We ran scalar-relativistic r²SCAN on the isolated neutral Tc–Au diatomic system (classical trajectories on the repulsive branch of the lowest potential curve found, at the stated c.m. energy) (remark: not checked against measurements) and found that its MTCS at 100 eV is 5.19 Å², its MTCS at 300 eV is 3.43 Å², its MTCS at 1000 eV is 2.03 Å² and its MTCS at 3000 eV is 1.14 Å². When the etch step (*Si)2(*SiH)SiF + HF(g) → (*Si)(*SiH)SiF2 + *SiH (HF breaking the Si-Si back bond; biaxially strained by -2%) on Si(100)-(2×1), with one H on each dimer atom (1.14 nm² cell) is calculated with r²SCAN+rVV10, the product Si-F bond length (new bond) is 1.60 Å and the product Si-H bond length (new bond) is 1.49 Å. We ran RPBE//r²SCAN+rVV10 on an inhibitor layer of ethanethiol (bound by EtSH → C2H5S* + ½ H2) on TiN (100), bare (supercell area of 1.78 nm²) (remark: r2SCAN+rVV10 missed its lab check on layers' densities and losses; its electronic state is in doubt) and found that its ΔE_rxn per added molecule, 3.4 → 3.9 nm⁻² is 0.02 eV, its ΔE_rxn per added molecule, 3.9 → 4.5 nm⁻² is -0.18 eV and its ΔE_rxn per added molecule, 5 → 5.6 nm⁻² is 0.61 eV. We ran ωB97M-V/C-PCM//B3LYP-D4 on Si(OSiH3)2(OH)-OSiH3 + NH2OH(aq) (Si–O cleavage, attack via the etchant's O, SiO2 cluster model) (associative pathway, 3 additional explicit waters, etchant concentration 1 mol/L) (remark: this method missed its lab check) and found that its effective activation Gibbs energy at 25 °C (maximum rise above the lowest preceding minimum, reactants included) is 93.7 kJ/mol and its common logarithm of the transition-state theory (TST) rate per bond per second in 1 molar etchant at 25 °C is -3.6. We ran HSE06 (partly with r²SCAN force constants) + T-matrix and Boltzmann transport on substitutional zirconium in cubic diamond (C) (neutral, defect concentration 1 × 10²⁰ cm⁻³) (remark: the same calculation in r2SCAN missed its lab check; from a small supercell, whose images affect the defect strongly) and found that its average phonon-defect scattering rate at 4 THz is 5.6 ns⁻¹, its average phonon-defect scattering rate at 6 THz is 280 ns⁻¹, its average phonon-defect scattering rate at 8 THz is 510 ns⁻¹, its average phonon-defect scattering rate at 12 THz is 85 ns⁻¹, its average phonon-defect scattering rate at 16 THz is 150 ns⁻¹ and its average phonon-defect scattering rate at 24 THz is 150 ns⁻¹. When an isolated Ru adatom on Ru(0001) with 0.25 ML N is calculated with GGA-PBEsol (remark: not checked against measurements; functionals disagree on its spin; the added element's arrangement is assumed), the ΔE_hop, easy direction is 0.275 eV. We ran HISS on a regular O atom near the interface of amorphous Al2O3 on bixbyite In2O3(001) (0.0 Å into the amorphous Al2O3 from interface 2, total charge +1, reaction: O-H → H on another O, sought towards the channel's middle) (remark: one path at one site in one model; not checked against measurements) and found that its forward barrier height is 0.15 eV. We ran PBEsol ΔSCF on r²SCAN+rVV10 geometries on an O atom (in Cl2HfO; bonded to Hf; accepting an H bond from O) of the adsorbed product of the step O-HfCl3* + O → O-HfOCl2* + Cl (earlier: HfCl4 binds at O-H and loses Cl as HCl) on α-cristobalite SiO2(101) surface with 4.9 single silanol groups per nm² (coverage 0.61 × 10¹⁴ cm⁻²) (remark: its lab check passed, but had no case like this; the product may have lower forms; less sure, as electrons probably drifted into a level that the hole pulls down; about the mean of a spin-split line) and found that its O 1s XPS peak position on a binding-energy scale zeroed at the adsorbate-free surface's vacuum level and calibrated with one measured line is 536.63 eV and its O 1s chemical shift referenced to the substrate's own O 1s line is -1.31 eV. When the polar dissociation of an isolated WF2 molecule to WF⁺ and F⁻ by electron impact is calculated with r²SCAN-D4//ωB97X-D3(BJ) (remark: not checked against measurements; a ground state's spin is unsure), the thermodynamic energy threshold E_thr at 0 K is 10.83 eV. We ran r²SCAN+rVV10 on tetragonal (P42/nmc) ZrO2 with Y on 12.5% of the cation sites and compensating vacancies on 3.12% of the O sites (clamped to the polar phase's (111) plane at 0% biaxial strain, in its own lowest orientation, one quasi-random Zr28Y4O62 cell) (remark: this method missed its lab check; the tetragonal cell is distorted, and is tetragonal only on average) and found that its mean static relative permittivity at constant strain is 32.5, its static εzz at fixed strain, z along the film normal and the fourfold axis at about 55° to z is 29.5, its minimum principal static dielectric constant (clamped, constant strain) is 28.7, its middle principal static relative permittivity at fixed strain is 31.4 and its ε_max^S (static, largest principal value) is 37.4. When a Ga atom (bonded to 4 O; 2.62 Å from the defect) at an O vacancy holding one H (charge -1; as H on metal; the missing O was bonded to 2 In and 1 Ga; nearest metals Ga at 1.7 Å, In at 1.8 Å, In at 2.2 Å, Ga at 3.3 Å and Zn at 3.5 Å) in amorphous InGaZnO4 quenched at 3 K/ps is calculated with HSE06 on r²SCAN geometries (remark: such values missed their lab check; a learned potential made the glass; it may ionize in a larger cell; metals trap two of the electrons, and in HSE06 such forms are almost never as stable as charge +1), the gallium-71 quadrupolar coupling C_Q is -18.8 MHz. We ran HSE06-D3(BJ)//r²SCAN+rVV10 on the ligand transfer F* + CCl4 → Cl* + CFCl3, which hands Cl to a top Al atom (originally bonded to 3 O and 3 F) on fluorinated α-Al2O3(0001) with 15.3 F/nm² (cell area 1.37 nm²) (remark: r2SCAN+rVV10 missed its lab check on barriers; a lower path may exist; a surface atom is also pulled from its site; its electronic state is in doubt) and found that its Ea,rev (from an intermediate) is 0.41 eV. When the gas-phase reaction Ge(triaz)2 → Ge(triaz) + triaz (triaz: 1,3-diisopropyltriazenido) is calculated with r²SCAN-D4//PBE0-D3(BJ) (remark: not checked against measurements), the bond dissociation enthalpy, ΔH_298 is 251.6 kJ/mol. When Mg-doped monoclinic HfO2 (P21/c) with Mg on 3.12% of cation sites and charge-compensating vacancies on 1.56% of O sites (lattice-matched to the polar phase's (001) plane under -1% biaxial strain, own minimum-energy orientation, cation disorder from a single Hf31MgO63 SQS) is calculated with LDA (remark: not checked against measurements), the shortest pseudocubic lattice parameter is 4.925 Å, the bpc (apc ≤ bpc ≤ cpc) is 5.122 Å and the longest pseudocubic lattice constant is 5.254 Å. We ran BEEF-vdW on rescaled rev-vdW-DF2 geometries on the CoAl(110) slab with one W atom substituted at the Al site 4.1 Å below its Al/Co-terminated surface (remark: the same calculation in rev-vdW-DF2 missed its lab check on pure metals) and found that its substitution energy E_sub (W on the Al site, elemental solid reference states) is 1.65 eV. We ran transition-state theory on rev-vdW-DF2//r²SCAN+rVV10 on NH3 adsorbed on bare Mo(110) (1.12 nm² cell, gas at 10 Pa) (remark: this method missed its lab check on desorption) and found that its log10 of the equilibrium site occupancy (fraction of sites) by the intact molecule at 250 °C, neglecting reactions is -0.9.